crystal; symmetry; case; method; remark; work function [eV]
Pt2S3Se; -; Cl substituting for S (site 3 of 3) in a sheet, 1 in 18; r2SCAN; doubtful; 5.01
MgAu2Ga; P63/mmc; (10-10) surface, 11.4 Å film; PBEsol; -; 4.27